[PBEsol] ThNi2Si2(001) (space group I4/mmm), spin polarisation off: surface formation energy = 2.04 J/m²